Simulation summary

## monoclinic zirconium(IV) oxide [P2₁/c, no. 14], silicon–silicon complex (SiZr–SiZr), charge +1, spin 1/2, about C1 symmetry, nucleus: Zr with 7 O at 2.04 to 2.37 Å, 2.16 Å from the atom with the most spin
r²SCAN on HSE06 geometries results
remark: the isotropic part lacks core polarization; in a test radical the isotropic part was over 25% off the all-electron value
⁹¹Zr dipolar hyperfine term T (A∥ = a_iso + 2T): -0.37 MHz

## HfZrO4 [Pc], Al on Hf's site next to Si on Hf's site, polar orthorhombic phase, Hf and Zr in alternate (001) planes, charge 0, spin 1/2, about C1 symmetry, nucleus: Zr with 7 O at 2.02 to 2.37 Å, 2.15 Å from the atom with the most spin
DD-PBE0 on HSE06 geometries results
remark: a lower, rearranged state exists; the isotropic part lacks core polarization
⁹¹Zr dipolar hyperfine term T (A∥ = a_iso + 2T): -0.61 MHz